DFT results

GLLB-SC predicts that tetragonal MgPb4SSe4 in I4/m, #87 has an electron band mass of 0.24 m_0. vdW-DF-cx gives trigonal Sr2CdZnO2S2 in P3m1, #156 an electron band mass of 0.24 m_0. mBEEF predicts that Na2InBiI6 in R3 (-0.5% biaxial strain in the (0001) plane) has an electron band mass of 0.82 m_0. mBJ gives triclinic AgAlGeS4 in P1, #1 an electron band mass of 1.99 m_0. r²SCAN predicts that monoclinic In3Ga4AlP8 in Pm, #6 (shear strain of +6.75% between the [100] and [010] directions) has an electron band mass of 0.15 m_0. r2SCAN+D3(BJ) gives triclinic C4H6N4O3S2 in P-1, #2 (under 4 GPa) an electron band mass of 2.45 m_0. r²SCAN predicts that scheelite LuVO4 (uniaxial strain ∥ [100]: +2.4%, transverse dimensions constant) has an electron band mass of 2.26 m_0. r²SCAN predicts that orthorhombic K4Au2PBi in Amm2, #38 (-2% [100] uniaxial strain) has an electron band mass of 0.35 m_0. optB88-vdW predicts that triclinic C22H24S2 in P-1, #2 (under 2 GPa) has an electron band mass of 4.73 m_0. GGA-PBEsol gives monoclinic MgBi2O4 in C2/m, #12 (under 3 GPa) an electron band mass of 0.73 m_0. GGA-PBEsol predicts that tetragonal PbCdF4 in P4/mmm, #123 (under 10 GPa) has an electron band mass of 0.43 m_0. r²SCAN predicts that monoclinic Cd2Sn2SiO8 in C2/m, #12 (under 5 GPa) has an electron band mass of 0.25 m_0.